Computed values

Crystal  Symmetry  Case  Method  Remark  Result  experiment
NaCa3TaO6  R-3c  elements: metals  DFT (r2SCAN)  -  energy of the cheapest swap of two unlike atoms 0.85 eV  -
TmCuZn2O4  P-3m1  (10-13) face  DFT (r2SCAN)  -  surface energy 1.23 J/m²  -
SrBePF  P4/nmm  -  a search for surface states (r2SCAN)  -  theoretical reach of empty surface states into the gap 0.00 eV; theoretical reach of filled surface states into the gap 0.04 eV; theoretical part of the gap that surface states fill 0.04 eV  -
Hf2Co2SnTe  P-4m2  -  hybrid DFT (HSE06)  -  theoretical band gap 1.34 eV  -
SrPdS2  I41/amd  -  r2SCAN+rVV10  -  net moment 0.00 μB per atom  -
rhombohedral Bi2Se3  R-3m  (0001) surface  r2SCAN+rVV10  -  ionization potential 5.89 eV  -
natisite-type Li2TiGeO5  -  -  hybrid DFT (HSE06)  -  theoretical least direct gap 5.85 eV  -
TiO2  Cm  (201) face  DFT (r2SCAN)  -  surface energy 0.39 J/m²  TiO2 (rutile, P42/mnm): mean surface energy 2.2 J/m² (surface enthalpy)
Cs2PtGe2  Cmcm  -  r2SCAN+rVV10  -  theoretical band gap 0.00 eV  -
HfTiO4  I41md  interstitial H  the study of a defect (r2SCAN, against HSE06's band edges, with one trapped carrier's self-interaction removed)  -  defect's formation energy in mid-gap, under the growth that favours it -0.03 eV  -
K2(NO2)(NO3)  C2  spin polarisation off  DFT (r2SCAN)  -  energy of formation -1.01 eV per atom  -
Lu2Mg3O6  Cmc2_1  -  DFT (r2SCAN)  -  density 7.08 g/cm³; energy above competing phases 110 meV/atom; cohesive energy 6.07 eV/atom  -
CaHf3O7  R-3m  -  DFT (r2SCAN)  -  net moment 0.00 μB per atom  -
Ti4Ta2C5  C2/m  (131) face  the study of adsorption in HSE06 (starting from r2SCAN's structures)  -  adsorption energy of H by HSE06 -0.92 eV  -
Tc3Ge5  Pnna  -  DFT (r2SCAN)  -  shear modulus 104 GPa; Young's modulus 263 GPa  -
Li2ZnSiSe4  Pmn2_1  -  hybrid DFT (HSE06)  -  theoretical band gap 3.02 eV  -
Ca2FeAlO5  Ima2  -  r2SCAN+U  -  density 3.85 g/cm³  density 3.73 g/cm³ (brownmillerite)
Ba3PoS2  P6_3/mmc  neutral Va_S defect, S-rich growth conditions  r2SCAN+rVV10  -  defect formation energy 5.28 eV  -
Cu3MoAsSe3  Cmc2_1  -  DFT (r2SCAN)  -  density 5.70 g/cm³; energy above competing phases 11 meV/atom; cohesive energy 3.80 eV/atom  -
MgBeSe2  I-42d  -  derived from a search for surface states (r2SCAN+rVV10)  may differ on a face or cut of like energy  share of the crystal's semilocal gap that the face keeps 100 %  -
Sc4TaC3SBr  R3m  -  DFT (r2SCAN)  -  net moment 0.00 μB per atom  -
Ni4Ga3Ge4  R-3m  H_i defect  DFT (r2SCAN)  -  change of the cell's net moment with one H atom added 0.00 μB  -
Th2Hf3  Cmcm  -  DFT (r2SCAN)  -  shear modulus 34 GPa; Young's modulus 88 GPa  -
La5Si4  P6/mmm  -  DFT (r2SCAN)  -  density 5.48 g/cm³; energy above competing phases 27 meV/atom; cohesive energy 5.00 eV/atom; states at Fermi level 0.79 per eV per atom  La5Si4 (P41212): density 5.372 g/cm³ (X-ray)